Computed values

indium aluminum phosphide In3AlP4 in Cm, monoclinic, (010) face, 4.1 Å thin film by SevenNet-l3i5 (machine-learned potential) => specific surface energy 0.53 J m⁻²
cristobalite-like GeSe2 in I-42d, (110) surface, 12.2 Å film by LDA (remark: doubtful: it includes the strain energy of another functional's geometry) => specific surface energy 0.62 J m⁻²
Co2HfSi2 in I4/mmm, (100) surface, 7.4 Å film by PBEsol => specific surface energy 2.88 J m⁻²
tetragonal silicon disulfide in I-42d, tetragonal, (110) face, 10.0 Å thin film by PBE+D3(BJ) (remark: doubtful: it includes the strain energy of another functional's geometry) => specific surface energy 0.75 J m⁻²
rutile vanadium dioxide in P4_2/mnm, tetragonal, (001) face, 4.3 Å thin film by PBE => specific surface energy 1.41 J m⁻²
AlBNP in P3m1, (11-20) surface, 4.8 Å film by PET-OMat-S (machine-learned potential) => specific surface energy 1.32 J m⁻²
tungsten molybdenum silicide WMoSi4 in Cmmm, orthorhombic, (010) face, 15.7 Å thin film by PBE => specific surface energy 2.41 J m⁻²
Al4PAs2Sb in Cm, monoclinic, (010) face, 6.1 Å thin film by SevenNet-0 (machine-learned potential) => specific surface energy 0.57 J m⁻²
WPdSi in Pnma, (010) surface, 5.5 Å film by PBE => specific surface energy 2.00 J m⁻²
Mg-Cd compound Mg3Cd in Pm-3m, cubic, (111) face, 5.0 Å thin film by SevenNet-0 (machine-learned potential) => specific surface energy 0.52 J m⁻²
indium gallium nitride InGaN2 in R-3m, rhombohedral, (11-20) face, 4.7 Å thin film by r2SCAN => specific surface energy 1.95 J m⁻²
MnP-type nickel monosilicide in Pnma, orthorhombic, (100) face, 10.2 Å thin film by PBEsol => specific surface energy 2.43 J m⁻²